Calculated properties

crystal	symmetry	system	functional	remark	result
gaseous AlH(PH3)	-	name: hydrido(phosphine)aluminium	ωB97X-D3(BJ)	-	distance from the aluminum centre to a ligand hydrogen atom 1.675 Å; aluminum–phosphorus distance 2.663 Å; H–Al–P valence angle 70 °
SiH2(CH3)2_ads on copper (111)	-	-	optB88-vdW//rev-vdW-DF2	the same calculation in rev-vdW-DF2 missed its lab check	adsorption energy ΔE_ads (exothermic negative) -0.42 eV; ΔE_form with CH4, SiH4 and H2 gases as the energy reference 0.05 eV
amorphous HfO2 with 6.7 OH per nm², after replacing 1.7 OH per nm² by F	-	1.20 nm² cell	r²SCAN+rVV10	one patch of a glass that a learned potential made	mean Bader charge of added F bonded to 1 Hf -0.75 e; average F–Hf distance for added F with 1 bonded Hf neighbours 1.952 Å
α-quartz SiO2	P3221	B on Si's site next to C on O's site, charge 0, spin 1/2, about C1 symmetry	PBEsol on HSE06 geometries	-	total spin population on the B atoms 0.01 electrons; total spin population on the C atoms 0.69 electrons; total spin population on the O atoms 0.24 electrons; total spin population on the Si atoms 0.06 electrons
β-Si3N4(0001) with 6.0 OH and 6.0 NH per nm², carrying the product of O-H* + Ru(tmm)(CO)3 → O-Ru(CO)3(tmm·H)*	-	reaction Ru(CO)3(tmm·H)* + H2 → Ru(CO)2(tmm·H)(H2)* + CO, 1.50 nm² cell, gas at 10 Pa	transition-state theory on rev-vdW-DF2//r²SCAN+rVV10	not checked against measurements; a lower path may exist; the ligand could probably leave far faster unaided; the slab has a lower form	log10 of the net turnover frequency in s⁻¹ at 150 °C, neglecting competing reactions -7.9; log10 of the net turnover frequency in s⁻¹ at 250 °C, neglecting competing reactions -5.3; log10 of the net turnover frequency in s⁻¹ at 350 °C, neglecting competing reactions -3.5; log10 of the net turnover frequency in s⁻¹ at 450 °C, neglecting competing reactions -2.2
WS2-MoS2-WS2 sandwich structure with AbA-CaC-AbA stacking order	-	sites lettered from the bottom, anions in capitals, strained to a common lattice	rev-vdW-DF2	not checked against measurements	valence band edge Ev relative to the vacuum above the top surface -5.534 eV; EC − E_vac,top -4.461 eV
a-In-Zn-O (cation ratio In:Zn = 1:3)	-	Zn atom (bonded to 4 O; 3.05 Å from the defect) at interstitial H (charge -1; as H on metal; nearest metals Zn at 1.7 Å, Zn at 1.8 Å, Zn at 2.5 Å, Zn at 2.6 Å and Zn at 3.0 Å)	LAK on r²SCAN geometries	such values missed their lab check; a learned potential made the glass; usually not the lowest form at this charge; includes a lasting rearrangement of the glass	⁶⁷Zn C_Q 27.5 MHz
zinc-blende GeSi	F-43m	Cu on Ge's site	DD-RSH-CAM	this method missed its lab check on levels	E_ZPL (hole capture, initial charge -2) 0.68 eV; structural relaxation energy after a defect of charge -2 captures a hole 0.11 eV; average phonon energy ⟨ħω⟩ for hole trapping at a defect of charge -2 36 meV; lower bound on the electron–phonon coupling strength (Huang–Rhys S) for hole capture at defect charge -2 3.0; classical barrier for nonradiative hole capture in charge state -2 0.75 eV; photoluminescence peak energy for radiative recombination of a valence-band hole with the defect in charge state -2 0.57 eV